## HTaO3 in R-3c, #167
DFT (PBE) results
V/N: 9.1 A^3/atom

## GaAlNP in P3m1, +1% biaxial strain in the (0001) plane
DFT (PBEsol) results
V/N: 15.2 A^3/atom